Simulation summary

CsRb3Tl2Cl10 in Pmm2; GGA-PBEsol (remark: doubtful: the cell and its end members may not have kept one structure); alloy formation enthalpy from the I4mm parent compounds Cs2TlCl5 and Rb2TlCl5 0.456 meV per atom
CsRbTlCl5 in Imm2; GGA-PBEsol; alloy formation enthalpy from the I4mm parent compounds Cs2TlCl5 and Rb2TlCl5 1.452 meV per atom